Compound  Case  Method  Remark  Quadrupole interaction constant eQV_zz/h for zirconium-91 [MHz]
monoclinic zirconium oxide  hafnium–chlorine defect pair (HfZr–ClO), charge 0, spin 1/2, on the O site with 3 Zr at a mean 2.09 Å, about C1 symmetry, nucleus: Zr with 7 O at 2.06 to 2.30 Å, 3.3 Å from the atom with the most spin  DD-PBE0 on HSE06 geometries  not checked against measurements  -20.7